Calculated properties

PET-OMat-S (machine-learned potential) gives Ru3Cu2NiAl6 (Cmmm) a lowest Γ-point phonon frequency excluding acoustic modes (imaginary reported as negative) of 66.80 cm⁻¹.

EAM (force field) predicts that orthorhombic FePt3Pd2 (Pmmm) has a lowest Γ-point phonon frequency excluding acoustic modes (imaginary reported as negative) of 28.46 cm⁻¹.

PET-OMAD-S (machine-learned potential) gives monoclinic ordered Hf0.5Zr0.5O2 (Pc) (under biaxial strain of -0.8% in the (001) plane) a lowest Γ-point phonon frequency excluding acoustic modes (imaginary reported as negative) of 115.6 cm⁻¹.

DFT (LDA) gives hexagonal chromium disilicide (P6422) (under biaxial strain of -0.75% in the (0001) plane) a lowest Γ-point phonon frequency excluding acoustic modes (imaginary reported as negative) of 213.4 cm⁻¹.